[HSE] corundum (Al2O3), substitutional La impurity at the Al site paired with a substitutional F impurity at the O site, charge 0, spin 1/2, about C1 symmetry, nucleus: O with 4 Al at 1.86 to 1.98 Å, 1.9 Å from the atom with the most spin (remark: this charge is never the stable one): Np↑ − Np↓ in the atom's PAW sphere = 0.018 electrons